First-principles data

* AsS₂ [C2/m]: r2SCAN+rVV10 hole density of states mass 1.2 m_e, effective density of valence states at 300 K 3.5e+19 per cm³, distance to the next valence band 0.03 eV
* Tl2Hg2UI6 [C2/m]: r2SCAN+rVV10 sizes of spin moments (with spin-orbit coupling, U) 1.98 μB
* CsTlZnF₆ [Imma]: DFT (r2SCAN) mean Bader basin volume (Cs) 39.2 Å³, mean Bader basin volume (Tl) 15.3 Å³, mean Bader basin volume (Zn) 8.4 Å³, mean Bader basin volume (F) 15.9 Å³
* HfZrTiNi₂Pd₂As₄ [Pm]: DFT (r2SCAN) plasma frequency 0.95 eV, rms Fermi velocity 1.95 ×10⁵ m/s, resistivity times mean free path 117 ×10⁻¹⁶ Ω m², lowest plasma frequency 0.72 eV, highest plasma frequency 1.09 eV, resistivity times mean free path along best axis 92.7 ×10⁻¹⁶ Ω m²